Relaxed structures from a DFT study of a free-standing (110) film of 5 cation layers cut from tetragonal (P42/nmc) HfO2; indexed on a 3.6 × 3.6 × 5.2 Å cell, bare

They can include metastable forms, forms that only their symmetry keeps from distorting, and reference structures, such as a clean host or a free molecule. Many lattices were held, and may come from another functional. Learned potentials proposed many of the starting structures, and made any amorphous part.

A film (10 Hf and 20 O atoms), relaxed in r2SCAN+rVV10:
30
Lattice="5.0421 0 0 0 5.1571 0 0 0 26.5" pbc="T T F"
O 1.274 3.751 6.99
O 3.741 1.332 7.161
Hf 2.463 5.059 7.893
Hf 0.007 2.55 8.067
O 3.969 4.121 8.767
O 1.31 1.184 8.938
O 1.354 3.798 9.569
O 3.996 1.629 9.841
Hf 0.066 5.132 10.449
Hf 2.493 2.585 10.777
O 3.517 4.296 11.381
O 1.141 1.255 11.684
O 1.132 3.844 12.158
O 3.515 1.731 12.487
Hf 2.464 5.156 13.077
Hf 0.075 2.569 13.409
O 4.052 4.299 13.988
O 1.398 1.251 14.338
O 1.373 3.808 14.824
O 4.049 1.697 15.093
Hf 0.018 5.148 15.706
Hf 2.453 2.514 16.047
O 3.586 4.158 16.644
O 1.188 1.154 16.926
O 1.252 3.682 17.582
O 3.625 1.48 17.711
Hf 2.546 5.063 18.428
Hf 0.087 2.406 18.609
O 3.856 3.846 19.33
O 1.28 1.1 19.51

A film (10 Hf and 20 O atoms), relaxed in r2SCAN+rVV10:
30
Lattice="5.0421 0 0 0 5.1571 0 0 0 26.5" pbc="T T F"
O 4.063 1.664 7.027
O 1.547 4.244 7.02
Hf 2.842 0.403 7.918
Hf 0.327 2.982 7.911
O 1.399 1.508 8.785
O 3.926 4.087 8.78
O 3.712 1.261 9.735
O 1.197 3.839 9.719
Hf 2.245 2.336 10.647
Hf 4.769 4.908 10.634
O 0.989 1.068 11.572
O 3.487 3.684 11.578
O 3.457 1.151 12.302
O 0.929 3.696 12.267
Hf 2.09 5.061 13.21
Hf 4.622 2.497 13.257
O 1.004 1.328 14.19
O 3.48 3.907 14.179
O 1.045 4.003 14.915
O 3.629 1.459 14.965
Hf 4.953 0.266 15.884
Hf 2.405 2.848 15.857
O 1.351 1.35 16.792
O 3.83 3.947 16.769
O 4.064 1.121 17.724
O 1.501 3.719 17.692
Hf 0.44 2.248 18.589
Hf 2.948 4.827 18.571
O 1.663 0.988 19.48
O 4.166 3.561 19.464

A film (10 Hf and 20 O atoms), relaxed in r2SCAN+rVV10:
30
Lattice="5.0421 0 0 0 5.1571 0 0 0 26.6" pbc="T T F"
O 1.808 3.875 7.01
O 4.292 1.266 7.094
Hf 0.594 2.6 7.901
Hf 3.064 0.01 7.981
O 1.637 1.146 8.8
O 4.19 3.688 8.808
O 1.505 3.488 9.673
O 3.934 0.881 9.841
Hf 0.015 4.502 10.593
Hf 2.509 2.021 10.724
O 1.27 0.638 11.45
O 3.625 3.571 11.7
O 1.094 3.305 12.22
O 3.504 1.135 12.503
Hf 2.221 4.788 13.121
Hf 4.721 2.43 13.457
O 0.965 0.918 14.032
O 3.668 3.988 14.375
O 1.153 3.644 14.858
O 3.852 1.565 15.213
Hf 0.087 0.037 15.772
Hf 2.592 2.85 16.114
O 1.348 1.31 16.683
O 3.702 4.338 16.988
O 1.158 4.066 17.587
O 3.51 1.907 17.873
Hf 2.252 0.471 18.493
Hf 4.744 3.177 18.701
O 0.952 1.697 19.385
O 3.508 4.447 19.59
